{"formula": "α-Ga2O3", "sg": "R-3c, No. 167", "case": "iron incorporated on the gallium sublattice", "xc": "HSE06 hybrid DFT", "remark": "this method missed its lab check", "highest thermodynamically stable charge state [e]": 2, "lowest stable net charge [e]": -1}
{"formula": "tetragonal perovskite BaTiO3", "case": "antimony incorporated on the titanium sublattice", "xc": "HSE06 hybrid DFT", "remark": "the perfect host is probably unstable at 0 K; this method missed its lab check", "highest thermodynamically stable charge state [e]": 1}
{"formula": "romarchite (SnO)", "case": "vanadium incorporated on the tin sublattice", "xc": "r2SCAN+rVV10 with HSE06 band edges", "remark": "this method missed its lab check", "highest thermodynamically stable charge state [e]": 1, "lowest stable net charge [e]": 0.00}
{"formula": "Ga1 Sb1", "case": "nitrogen incorporated on the antimony sublattice", "xc": "HSE06 hybrid DFT", "remark": "a lower state may be missing", "highest thermodynamically stable charge state [e]": 0.00}
{"formula": "bixbyite Sc2O3", "case": "aluminum interstitial", "xc": "r2SCAN with HSE06 band edges", "remark": "a lower state may be missing", "highest thermodynamically stable charge state [e]": 3, "lowest stable net charge [e]": 0.00}
{"formula": "cristobalite-like GeSe2", "sg": "I-42d, No. 122", "case": "hydrogen interstitial", "xc": "HSE06 hybrid DFT", "remark": "not checked against measurements", "highest thermodynamically stable charge state [e]": 1, "lowest stable net charge [e]": -1}
{"formula": "CuAu-ordered GaAlAs2", "case": "zinc interstitial, ordered alloy", "xc": "DD-RSH-CAM", "remark": "a further charge may be stable; a lower state may be missing; this method missed its lab check", "highest thermodynamically stable charge state [e]": 2, "lowest stable net charge [e]": 0.00}
{"formula": "In1 P1", "case": "iron incorporated on the indium sublattice", "xc": "DD-RSH-CAM", "remark": "this method missed its lab check", "highest thermodynamically stable charge state [e]": 0.00, "lowest stable net charge [e]": -1}
{"formula": "hexagonal BN", "case": "chlorine incorporated on the nitrogen sublattice", "xc": "r2SCAN+rVV10 with HSE06 band edges", "remark": "a further charge may be stable", "highest thermodynamically stable charge state [e]": 2, "lowest stable net charge [e]": -2}
{"formula": "anatase TiO2", "sg": "I41/amd", "case": "Rh on Ti's site", "xc": "r2SCAN with HSE06 band edges", "remark": "the carriers may be the host's own; a charge may not be stable", "highest thermodynamically stable charge state [e]": 3}
{"formula": "zinc-blende BP", "sg": "F-43m", "case": "interstitial Ni", "xc": "HSE06 hybrid DFT", "remark": "a lower state may be missing; a further charge may be stable; this method missed its lab check", "highest thermodynamically stable charge state [e]": 1, "lowest stable net charge [e]": 0.00}
{"formula": "Dy2O3", "sg": "Ia-3", "case": "La on Dy's site, on the 8a site with 6 O neighbours at a mean 2.28 Å", "xc": "r2SCAN with HSE06 band edges", "highest thermodynamically stable charge state [e]": 0.00, "lowest stable net charge [e]": -1}
{"formula": "zinc-blende AlAs", "sg": "F-43m", "case": "Ta on Al's site", "xc": "HSE06 hybrid DFT", "highest thermodynamically stable charge state [e]": 2, "lowest stable net charge [e]": 0.00}
{"formula": "YAG (Y3Al5O12)", "case": "phosphorus interstitial", "xc": "DD-RSH-CAM", "remark": "a lower state may be missing; this method missed its lab check", "highest thermodynamically stable charge state [e]": 5}
{"formula": "Al7 Ga1 N8", "sg": "Cm, No. 8", "case": "carbon interstitial, ordered alloy", "xc": "r2SCAN with HSE06 band edges", "remark": "a lower state may be missing", "highest thermodynamically stable charge state [e]": 4, "lowest stable net charge [e]": -2}
{"formula": "Ge", "case": "substitutional bromine", "xc": "HSE06 hybrid DFT", "remark": "a charge may not be stable; this method missed its lab check", "highest thermodynamically stable charge state [e]": 2, "lowest stable net charge [e]": -1}
{"formula": "ZrO2", "sg": "P42/nmc", "case": "Sc on Zr's site", "xc": "r2SCAN with HSE06 band edges", "remark": "this method missed its lab check", "highest thermodynamically stable charge state [e]": 1, "lowest stable net charge [e]": -1}
{"formula": "α-Si3N4", "sg": "P31c", "case": "interstitial Zn", "xc": "r2SCAN with HSE06 band edges", "remark": "a lower state may be missing; a further charge may be stable", "highest thermodynamically stable charge state [e]": 2}
{"formula": "bixbyite In2O3", "sg": "Ia-3", "case": "interstitial Au", "xc": "HSE06 hybrid DFT", "remark": "a lower state may be missing; a further charge may be stable; a charge may not be stable; the carriers may be the host's own; this method missed its lab check", "highest thermodynamically stable charge state [e]": 4}
{"formula": "cubic SrTiO3", "sg": "Pm-3m, No. 221", "case": "molybdenum interstitial", "xc": "HSE06 hybrid DFT", "remark": "a lower state may be missing; a further charge may be stable; this method missed its lab check", "highest thermodynamically stable charge state [e]": 6, "lowest stable net charge [e]": 0.00}
{"formula": "α-quartz SiO2", "case": "silver interstitial", "xc": "r2SCAN with HSE06 band edges", "remark": "a lower state may be missing; the carriers may be the host's own; a charge may not be stable; a further charge may be stable", "highest thermodynamically stable charge state [e]": 2}
{"formula": "α-AlF3", "case": "nitrogen interstitial", "xc": "HSE06 hybrid DFT", "remark": "a lower state may be missing; the guest may have taken a host atom's site; a further charge may be stable; the carriers may be the host's own; a charge may not be stable; this method missed its lab check", "highest thermodynamically stable charge state [e]": 3}
{"formula": "rhombohedral MoS2", "case": "arsenic interstitial", "xc": "HSE06 hybrid DFT", "remark": "a lower state may be missing; a charge may not be stable; a further charge may be stable; this method missed its lab check", "highest thermodynamically stable charge state [e]": 3}
{"formula": "As1 Ge1 Se1", "sg": "Pnna, No. 52", "case": "nitrogen incorporated on the selenium sublattice", "xc": "r2SCAN+rVV10 with HSE06 band edges", "remark": "this method missed its lab check", "highest thermodynamically stable charge state [e]": 1, "lowest stable net charge [e]": -1}